Computed values

compound  space group  functional  formation energy [eV per atom]
Al2C  P-3m1  DFT-r2SCAN  -0.11